First-principles data

At the hybrid DFT (HSE06) level, K3Tb2BiTe6 in #12 (remark: 4f levels left out) shows a calculated E_gap of 2.64 eV.

According to DFT (r2SCAN), Ba4B2ON4 in #64 has a single-crystal elastic constant C44 of 38.3 GPa, a single-crystal elastic constant C55 of 11.6 GPa and a single-crystal elastic constant C66 of 6.7 GPa.

According to r2SCAN+rVV10, CsIn2ZrCl8 in #2 has a formation energy of -1.79 eV/atom.

At the DFT (r2SCAN) level, Y6As3P2Te in #12 shows a width of the hyperbolic region of 0.00 eV and a mean interband ε″ (800–2500 nm) of 0.67.

According to DFT (r2SCAN), Zn3GaO4 in #121 (remark: metallic, and in good metals electrons carry most of the heat) has a κ_e (Wiedemann–Franz, 300 K) of 40 W m⁻¹ K⁻¹, a B/G of 3.45, a longitudinal elastic wave velocity (v_l) of 5.91 km s⁻¹, a shear sound velocity of 2.70 km s⁻¹, a Debye velocity of 3.04 km s⁻¹, a Debye temp. of 394 K and a minimum lattice contribution to the thermal conductivity of 1.2 W m⁻¹ K⁻¹.

According to DFT (r2SCAN), ordered PdIn0.5Al0.5 in #123 has a σ_abs/V for a small spherical nanoparticle in water at λ = 400–700 nm of 26 μm²/μm³ and a σ_abs/V for a small spherical nanoparticle in water at λ = 700–1350 nm of 4.7 μm²/μm³.

According to DFT (r2SCAN), lithium barium orthosilicate in #185 has an electron DOS effective mass of 0.50 m₀, a N_C (300 K) of 8.9e+18 per cm³, an energy difference between the first and second conduction bands of 0.79 eV, an effective mass of a hole (m*_h) of 3.5 m₀, an effective hole mass for density of states calculations of 4.8 m₀ and a valence band effective density of states N_v at 300 K of 2.7e+20 per cm³.

At the DFT (r2SCAN) level, Nb2SnC MAX phase in P63/mmc shows a reflectivity at 450 nm of 47 %, a reflectivity at 550 nm of 44 %, a reflectivity at 633 nm of 51 % and a reflectivity at 650 nm of 53 %.